Calculated properties

K₅LiBr₆ (C2/m) by r2SCAN+rVV10 => mean K Bader volume 21.6 Å3, mean Li Bader volume 4.7 Å3, mean Br Bader volume 46.2 Å3
PtAgZn2 (P4/mmm) by r2SCAN meta-GGA => mean Pt Bader volume 18.4 Å3, mean Ag Bader volume 17.6 Å3, mean Zn Bader volume 11.8 Å3
Ca2AgAu4Ga3 (P-4m2) by r2SCAN meta-GGA => mean Ca Bader volume 14.6 Å3, mean Ag Bader volume 20.5 Å3, mean Au Bader volume 26.6 Å3, mean Ga Bader volume 16.9 Å3
LaRhPtSn₂ (P4/nmm) by r2SCAN meta-GGA => mean La Bader volume 22.6 Å3, mean Rh Bader volume 21.8 Å3, mean Pt Bader volume 26.4 Å3, mean Sn Bader volume 20.1 Å3
PdAg3Au8 (P-1) by r2SCAN meta-GGA => mean Pd Bader volume 15.8 Å3, mean Ag Bader volume 15.3 Å3, mean Au Bader volume 18.1 Å3
Na₃Ag₄F₈ (C2/m) by r2SCAN meta-GGA => mean Na Bader volume 8.2 Å3, mean Ag Bader volume 17.5 Å3, mean F Bader volume 14.8 Å3
Al(SeO4)F (C2/c) by r2SCAN meta-GGA => mean Al Bader volume 3.1 Å3, mean Se Bader volume 7.6 Å3, mean O Bader volume 15.0 Å3, mean F Bader volume 12.7 Å3
Na₂CN₂ (C2/m) by r2SCAN meta-GGA => mean Na Bader volume 8.7 Å3, mean C Bader volume 6.9 Å3, mean N Bader volume 19.8 Å3
Cd₃(BO₃)₂ (P1̄) by r2SCAN meta-GGA => mean Cd Bader volume 15.3 Å3, mean B Bader volume 1.6 Å3, mean O Bader volume 14.3 Å3
Ba₅Re₃O₁₅Br (P6₃cm) by r2SCAN meta-GGA => mean Ba Bader volume 23.7 Å3, mean Re Bader volume 10.4 Å3, mean O Bader volume 14.9 Å3, mean Br Bader volume 37.7 Å3
Sc₈Te (I4/mmm) by r2SCAN meta-GGA => mean Sc Bader volume 20.8 Å3, mean Te Bader volume 39.1 Å3
Sr6ZnRu2O12 (C2/m) by r2SCAN meta-GGA => mean Sr Bader volume 16.5 Å3, mean Zn Bader volume 8.0 Å3, mean Ru Bader volume 9.4 Å3, mean O Bader volume 13.7 Å3
K₈SnSb₄ (Fd3̄m) by r2SCAN+rVV10 => mean K Bader volume 24.9 Å3, mean Sn Bader volume 28.1 Å3, mean Sb Bader volume 63.6 Å3
SrPtGe (I41md) by r2SCAN meta-GGA => mean Sr Bader volume 18.7 Å3, mean Pt Bader volume 29.9 Å3, mean Ge Bader volume 22.7 Å3
Mg₂GaGe (P2₁/m) by r2SCAN meta-GGA => mean Mg Bader volume 7.0 Å3, mean Ga Bader volume 30.7 Å3, mean Ge Bader volume 34.2 Å3
Sr₃Mn₂N₄ (Pnna) by r2SCAN meta-GGA => mean Sr Bader volume 17.7 Å3, mean Mn Bader volume 11.3 Å3, mean N Bader volume 16.2 Å3
CaGa₇ (C2/m) by r2SCAN meta-GGA => mean Ca Bader volume 15.0 Å3, mean Ga Bader volume 20.6 Å3
Lu₅Sn₃ (P6₃/mcm) by r2SCAN meta-GGA => mean Lu Bader volume 19.2 Å3, mean Sn Bader volume 37.7 Å3
Ba₄CaTi₅O₁₅ (P4/mmm) by r2SCAN meta-GGA => mean Ba Bader volume 20.1 Å3, mean Ca Bader volume 12.4 Å3, mean Ti Bader volume 6.9 Å3, mean O Bader volume 12.3 Å3
TlGa₂Cl₈ (C2/m) by r2SCAN+rVV10 => mean Tl Bader volume 24.1 Å3, mean Ga Bader volume 11.0 Å3, mean Cl Bader volume 32.3 Å3
Y3O3S (R-3) by r2SCAN meta-GGA => mean Y Bader volume 14.7 Å3, mean O Bader volume 14.8 Å3, mean S Bader volume 27.6 Å3
K₂Fe(CO₃)₂ (C2/m) by r2SCAN+U => mean K Bader volume 17.2 Å3, mean Fe Bader volume 9.6 Å3, mean C Bader volume 3.2 Å3, mean O Bader volume 14.0 Å3
BiMgTaO₅ (Pbca) by r2SCAN meta-GGA => mean Bi Bader volume 19.2 Å3, mean Mg Bader volume 5.0 Å3, mean Ta Bader volume 9.2 Å3, mean O Bader volume 13.8 Å3
Suzuki-type Li₆VCl₈ by r2SCAN+U => mean Li Bader volume 3.6 Å3, mean V Bader volume 11.1 Å3, mean Cl Bader volume 29.6 Å3